Simulation summary

Crystal  Case  Functional  Remark  Result
amorphous mixed oxide of indium, gallium and zinc in the atomic proportions 1:1:2  Ga atom (bonded to 4 O at 1.84 to 1.91 Å), defect-free quenched configuration #6  HSE06 on r2SCAN geometries  such values missed their lab check; a learned potential made the glass  quadrupole coupling C_Q of ⁷¹Ga 6.4 MHz
isolated system of one neutral nickel atom and one neutral gallium atom  collision: head-on, energy: CM frame, electronic state: lowest found  scalar-relativistic CCSD(T)  not checked against measurements  distance of closest approach (at 1 eV) 1.701 Å; distance of closest approach (at 3 eV) 1.602 Å; distance of closest approach (at 10 eV) 1.427 Å; distance of closest approach (at 30 eV) 1.226 Å; distance of closest approach (at 100 eV) 0.989 Å; distance of closest approach (at 300 eV) 0.772 Å